Benchmark for FeCr2Se4 (C2/m)

Density
- calculated, PBEsol: 6.7 g/cm³
- calculated, r2SCAN: 5.81 g/cm³
- calculated, r2SCAN+rVV10: 5.92 g/cm³
- experiment: 5.71 g/cm³ (monoclinic, NiAs-related, X-ray)